crystal & case & method & remark & C–O distance in the transition state, breaking bond [Å] & magnitude of the TS imaginary frequency with the slab atoms held fixed [cm^-1] & Bader charge on the adsorbate in the transition state (net) [e] & zero-point energy contribution to the forward activation barrier [eV] \\
\hline
surface reaction COOH_ads → CO_ads + OH_ads over Ir(100) & - & rev-vdW-DF2 & - & 1.69 & 263 & -0.34 & -0.08 \\
surface reaction CH3OH* → CH3* + OH* on Ru(0001) precovered with 1.9 (Cp)/nm² & 1.59 nm² cell & rev-vdW-DF2 & - & 2.08 & 473 & -0.38 & -0.18 \\
the reaction CHCHCCHCHCHCO* → CHCHCCHCHCHC* + O* on Rh(100) & - & rev-vdW-DF2 & - & 2.22 & 252 & -1.24 & -0.06 \\
bond scission in HCOOH* to give HCO* and OH* on Mo(321) with a pre-existing (CH3)3CN adlayer of density 3.0 nm⁻² & 1.67 nm² cell & rev-vdW-DF2 & the layer has a lower arrangement that the search missed; counts from the reactant's rearranged layer; the top may be too high, as its layer is in a higher form than the reactant's; the search may have missed a lower arrangement of the layer & 1.77 & 359 & -1.18 & -0.05 \\